DFT results

When the transition state of the gas-phase reaction Hf(CH3O)(MeCp)2(CH3) + SiH3OSiOSiH3 → Hf(Si(CH3)(OSiH3)2)(CH3O)(MeCp)2 (singlet path; second reactant: a molecular model of a twofold Si, which is a silylene; surface modeled: silica) is calculated with ωB97X-D3(BJ), the bond-breaking Hf···C distance is 2.31 Å, the Mayer bond order of the breaking Hf–C bond is 0.94, the Hf-Si distance (forming bond) is 3.51 Å, the Mayer bond order (MBO) of the Hf–Si bond being formed is 0.21, the Si-C distance (forming bond) is 2.79 Å and the Mayer bond order (MBO) of the Si–C bond being formed is 0.15.